DFT results

oxygen adsorbed on Ir(111) after dosing 50 L O2 at 280 K
functional: BEEF-vdW (VASP, hop ceiling: 3)
adsorption energy of the last O atoms added: -0.62 eV
average adsorption energy per O atom: -1.27 eV